First-principles data

compound  symmetry  case  functional  remark  result
4H-silicon carbide  -  Co at the C position (Co_C), 4H polytype, quasi-cubic (k) C site, charge -1, Co relaxed off the site, like an interstitial beside a vacancy, no free-carrier scattering, averaged over directions  r²SCAN + T-matrix and Boltzmann transport  this method missed its lab check on dopants that give free carriers; the defect's scattering is probably a little low; rough, as it's largely extrapolated to long waves  k_L (300 K, defect conc. 1e21 cm⁻³) 55.0 W/mK
Ti(N(CH3)2)Cl2 adsorbed on Si-terminated C54-TiSi2(111)  -  -  optB88-vdW//rev-vdW-DF2  the same calculation in rev-vdW-DF2 missed its lab check  ΔE_f (vs. Ti(s), CH₄(g), NH₃(g), HCl(g), H₂(g)) -2.97 eV
cyclo[CH(O)CHCHCHCHCH]* → CHCHCHCHCHCHO* on Rh(111)  -  -  rev-vdW-DF2  -  d(C–C) at the saddle point for the bond being cleaved 1.98 Å; magnitude of the TS imaginary frequency with the slab atoms held fixed 421 1/cm; total net Bader charge of the adsorbed species in the TS geometry -0.58 e; ΔZPE‡ (forward) -0.10 eV
IGZO  P2/m  N at an interstitial site (Nᵢ), Ga and Zn ordered in rows, charge +2, spin 1/2, about Cs symmetry, nucleus: In with 6 O at 2.10 to 2.39 Å, 3.07 Å from the atom with the most spin, mean of 2 alike  PBEsol on HSE06 geometries  -  spin-up minus spin-down electron count in the atom's Voronoi cell 0.007 electrons
Ru(hfac)(CO) adsorbed on Ru(0001)  -  hfac: hexafluoroacetylacetonate  rev-vdW-DF2  this method missed its lab check  ΔE_f (vs. Ru(s), CH₄(g), H₂O(g), HF(g), H₂(g)) 9.77 eV
clean W(110) surface versus an a-HfO₂ surface with 6.7 OH groups per nm²  -  initial uptake of tetrakis(dimethylamido)hafnium after the inhibitor (diethylamino)trimethylsilane (100 Pa; a layer with a one-molecule gap in each cell wherever it stays), precursor at 10 Pa  transition-state theory on optB88-vdW//r²SCAN+rVV10 (no better than guessing on published processes)  r2SCAN+rVV10 missed its lab check on sticking probabilities; first steps on ideal surfaces, not a film's selectivity; one patch of a glass that a learned potential made; this approach missed its lab check on selectivity; uptake on W(110) may be too high  log10 uptake rate on W(110) minus log10 uptake rate on HfO₂ at 150 °C 0.0
an O vacancy with added N near the interface of amorphous Al2O3 on amorphous SiO2  -  0.6 Å into the amorphous Al2O3 from interface 1  HSE06  one site in one model  net magnetic moment (spin only) in charge state +3 0.00 μB; nearest-neighbor distance of the N atom, to O, charge state +3 1.201 Å; net atomic charge on the N atom from IAO population analysis, charge state +3 -0.10 e
an isolated pair of neutral Na and Zn atoms  -  lowest electronic state found, relative to the separate atoms  scalar-relativistic MP2  not checked against measurements  two-body interaction energy at 1.6 Å separation 5.980 eV; two-body interaction energy at 1.8 Å separation 3.343 eV; two-body interaction energy at 2 Å separation 1.860 eV; two-body interaction energy at 2.2 Å separation 1.009 eV; two-body interaction energy at 2.4 Å separation 0.528 eV; two-body interaction energy at 2.6 Å separation 0.264 eV
bare WC(0001), ending in W  -  reaction SiMe3(NMe2) → SiMe3* + NMe2* (SiMe3(NMe2) = (dimethylamino)trimethylsilane), 0.88 nm² cell  RPBE//r²SCAN+rVV10  r2SCAN+rVV10 missed its lab check on barriers; a higher saddle may lie on the way; an unconfirmed saddle  TS energy relative to separated reactants 1.52 eV
decomposition of adsorbed COOH to adsorbed CO and adsorbed OH on the Ni(111) surface  -  -  r²SCAN+rVV10//rev-vdW-DF2  not checked against measurements  ΔE_r (each adsorbed species calculated separately) -1.19 eV
aqueous conversion of [Cr(OH)2(H2O)3] (square pyramidal, quintet) to [Cr(OH)2(H2O)2] (square planar, quintet)  -  balanced by liquid water  PBE0-D3(BJ)/SMD//B3LYP-D4 with no outer waters  not checked against measurements  Gibbs energy change under standard-state conditions at 25 °C -12.7 kJ mol⁻¹
substitutional tungsten on the inner nitrogen sublattice of a free-standing WSi₂N₄ monolayer  -  -  r²SCAN+rVV10  such values missed their lab check  (−/2−) double acceptor level above the valence band 2.79 eV; (−/2−) double acceptor level below the conduction band -0.55 eV; vacuum-referenced (-1/-2) charge transition level -2.43 eV
gas-phase reaction ZnHEt → ZnH + Et  -  -  a collision-limit estimate on PBE0-D3(BJ)  not checked against measurements  log10 of the upper limit to the high-pressure-limit rate constant (s⁻¹) at 200 °C -11.1; log10 of the upper limit to the high-pressure-limit rate constant (s⁻¹) at 300 °C -6.0; log10 of the upper limit to the high-pressure-limit rate constant (s⁻¹) at 400 °C -2.5
gaseous diethoxy(methyl)silane (SiHMe(OEt)2)  -  C atom (bonded to 3 H and Si), isolated molecule  r²SCAN on r²SCAN+rVV10 geometries  -  net Bader charge of the carbon atom in the ground state -0.77 e; Bader atomic charge q(C) in the core-hole final state, hole charge counted -1.41 e
hexagonal lanthanum oxide  -  Bi at the La position (Bi_La), in its lowest form at each charge  DD-r²SCAN  not checked against measurements  minimum principal component of the elastic dipole tensor for q = 0 (positive = expansive) -0.8 eV; intermediate principal elastic dipole component, charge 0 (sign convention: positive = expansive) -0.8 eV; largest eigenvalue of the defect force-dipole tensor at charge 0 (positive when the defect expands the lattice) 0.1 eV
Ta_Ti at the 90° head-to-tail (101) DW in tetragonal PbTiO₃  -  charge +1, defect at (0.5, 0.5, 0.5) of the non-polar parent's cell, one defect per 89 Å² of wall  PBEsol on r²SCAN+rVV10 geometries  not checked against measurements; a lower bound  clean-wall barrier for an equal wall area 0.047 eV
Si₂₂C₂₂O₃₃H₆₆ model of organosilicate glass (SiCOH) with a methyl-to-silicon ratio of 1  -  reaction Si-O + NH3 → Si-NH2 + H-O of one molecule with one Si-O bond, at one 1.63 Å bond picked as typical, with the attacked Si bonded to 3 O and 1 C, and the leaving O to 2 Si at an angle of 148° to the bond, at the transition state  r²SCAN+rVV10  the glass is a bond-switching model  ν_imag (rest of the glass frozen) 163 1/cm; Si–O distance for the scissile bond (attacked to departing atom) 2.39 Å; distance of the molecule's nitrogen atom from the attacked silicon atom 1.87 Å; internuclear distance r from the transferred H to the N of the attacking molecule 1.07 Å; r(leaving O···transferred H) 1.60 Å
intermediate of the gas-phase ligand exchange Cu(iPr-amd) + Al(CH3)3 → Cu(CH3) + Al(iPr-amd)(CH3)2  -  singlet, with both the old and the new bonds; iPr-amd: N,N'-diisopropylacetamidinate  PBE0-D3(BJ)//ωB97X-D3(BJ)  not checked against measurements  H(298 K) − ΣH(free reactants, 298 K) -232.1 kJ mol⁻¹
surface-bound CH₃NCCH on aluminum-terminated RuAl(100)  -  -  r²SCAN+rVV10//rev-vdW-DF2  the same calculation in rev-vdW-DF2 missed its lab check  formation energy taking CH₄(g), NH₃(g) and H₂(g) as reference states 3.98 eV
the gas-phase reaction ZrCl4 + HF → ZrFCl3 + HCl  -  -  r²SCAN-D4//PBE0-D3(BJ)  not checked against measurements; the reactants first form a complex; the barrier from the reactants' complex may be much higher  one-step activation enthalpy at 298 K relative to the separated reactants -14.2 kJ mol⁻¹
bimolecular surface reaction of CoCl₂ and Si(CH₃)₃ adsorbates to CoCl and SiCl(CH₃)₃ adsorbates on the (0001) face of cobalt  -  -  harmonic transition-state theory on r²SCAN+rVV10//rev-vdW-DF2  the same calculation in rev-vdW-DF2 missed its lab check on barriers; the saddle is only one stage's, and another may be higher; DFT didn't follow the whole path  base-10 logarithm of the per-site forward rate constant in s⁻¹ at 200 °C and unit coverages -6.5; base-10 logarithm of the per-site forward rate constant in s⁻¹ at 300 °C and unit coverages -3.2; base-10 logarithm of the per-site forward rate constant in s⁻¹ at 400 °C and unit coverages -0.9; log10 of the reverse rate constant in s⁻¹ at 300 °C, per site at unit coverages 3.8
methylated a-SiO₂ representing SiOCH, with surface densities of 2.8 nm⁻² for Si-CH₃ and 1.4 nm⁻² for OH  -  reaction O-H* + Si2Cl6 → O-Si(SiCl3)Cl2* + HCl at a full inhibitor layer of (dimethylamino)trimethylsilane (bound by SiMe3(NMe2) + H* → SiC3H9* + C2H7N; 0.7 per nm²), 1.45 nm² cell, gas at 10 Pa  transition-state theory on r²SCAN+rVV10  not checked against measurements; one patch of a glass that a learned potential made; the slab may have a lower form; with estimated vibrations  Arrhenius activation energy of the surface reaction starting from the adsorbed state at 400 °C 1.32 eV; log10 A (s⁻¹), reaction from the adsorbed state, 400 °C 11.6; log10(k/s⁻¹) from the adsorbed state at 400 °C 1.6; log k_b (base 10, backward reaction, s⁻¹) at 400 °C 2.4; −k_B d ln k_des/d(1/T) of the gaseous product at 400 °C 0.24 eV; log10 of the frequency factor for desorption of the gaseous product in s⁻¹ at 400 °C 14.4
germanium  Fd3̄m  substitutional Al solute on the Ge site at a coherent (111) twin boundary, charge -1  HSE06 on r²SCAN geometries (VASP)  not checked against measurements  ΔE_seg (site adjacent to the fault plane, nearest position, negative = segregation favored) 0.005 eV; minimum segregation energy among sites near the fault, negative if attractive -0.002 eV
rutile TiO2 with 2 Al for Ti and 1 O vacancy in 16 formula units  -  lowest arrangement found, (110) film strained 50% of the way to the lattice of MoO2, space group Cm, the ideal rutile cell's axes a ≤ b  r²SCAN+rVV10  not checked against measurements; the rutile cell can't hold a distortion that may lower it; for one orientation of the dopants  lattice parameter a 4.658 Å; b 4.658 Å; unit cell parameter c 2.861 Å; V per formula unit 31.04 Å3; largest departure of a unit-cell angle from 90° 0.1 degrees
gas-phase dissociation BMe2(OH2)⁺ → BMe(OH2) + CH3⁺  -  -  ωB97M-V//ωB97X-D3(BJ)  not checked against measurements; a ligand is only loosely held, with no true bond  E_diss at 0 K 8.38 eV
clean (100) surface of TiN  -  C atom (bonded to H and 2 C) of intact adsorbed hexafluoroacetylacetone (enol), coverage 0.86 per nm²  RPBE ΔSCF on r²SCAN+rVV10 geometries  not checked against measurements; at best metastable, as a reacted form is lower  core-level C 1s binding-energy shift (relative to C bonded to H and 2 C in gaseous Hhfac, after adding the adsorbate-free surface's work function) -4.20 eV
the gas-phase dissociative electron attachment e⁻ + Zr(NMe2) → Zr⁻ + NMe2  -  -  ωB97M-V//ωB97X-D3(BJ)  not checked against measurements; a ground state's spin is unsure; an atom's spin-orbit lowering may be too small  0 K thermochemical threshold energy 3.13 eV
gas-phase dissociative electron attachment e⁻ + LaHEt2 → LaEt2 + H⁻  -  -  PBE0-D3(BJ)//ωB97X-D3(BJ)  not checked against measurements  0 K thermochemical threshold energy 2.29 eV
P21/c Hf₀.₅Zr₀.₅O₂ with 3.12% of the cations replaced by Ca, charge-balanced by O vacancies at 1.56% site concentration  -  clamped to the polar phase's (001) plane at +2% biaxial strain, in its own lowest orientation, one quasi-random Zr16Hf15CaO63 cell  LDA  not checked against measurements  theoretical E_g (counting any defect levels) 3.70 eV
P21/c HfO₂ with 6.25% of the cations replaced by Si  -  clamped to the polar phase's (001) plane at +3% biaxial strain, in its own lowest orientation, one quasi-random Hf30Si2O64 cell  PBEsol  not checked against measurements  shortest pseudocubic lattice parameter 5.061 Å; pseudocubic lattice parameter b_pc, with a_pc ≤ b_pc ≤ c_pc 5.137 Å; maximum pseudocubic lattice parameter 5.423 Å
H_i in a-In-Ga-Zn-O (In:Ga:Zn = 2:2:1)  -  mean over samples  HISS  a learned potential made the glass; not checked against measurements  position of the (+1/-1) defect level below the bottom of the conduction band (energetically most favourable site for each charge, hydride centres only at -1) -0.48 eV
Ga-As bond breaking by HF₂⁻(aq) in GaAs modeled as a Ga(OH)₂(H₂O)-AsH₂ cluster  -  3 further explicit waters, etchant at 1 mol/L, a path on which the metal first binds the new group  ωB97M-V/C-PCM//B3LYP-D4  this method missed its lab check; the metal has fewer neighbors than in many solids, so may react far more easily than its film; the metal may hold too few waters; ωB97M-V's barriers on metals are below measured ones  largest free energy barrier at 25 °C measured from the reactants or any preceding on- or off-pathway minimum 107.1 kJ mol⁻¹; log10 of the pseudo-first-order Eyring rate constant per bond in s⁻¹ at 25 °C and 1 mol/L etchant -6.0